DFT-PBEsol gives trigonal SnNiAuPd (space group P3m1, #156) an atomic volume of 17.7 Å3/atom.